{"compound": "Mo(110), with half a layer of O in threefold hollows (2×1)", "system": "surface Mo atom (bonded to H, O and 10 Mo; 1.2 Å below the adsorbate-free surface's top heavy atom; one of 2 alike) beside reacted AsH3 (split into AsH (on Mo) and 2 × H (on Mo)), coverage 0.89 per nm²", "method": "RPBE ΔSCF on r²SCAN+rVV10 geometries", "remark": "its lab check passed, but had no case like this; other products may be lower", "Mo 3d5/2 core-electron binding energy (CEBE) from EF on a scale anchored to one measured line [eV]": 228.01, "ΔEB(Mo 3d5/2) relative to the substrate line [eV]": 0.11}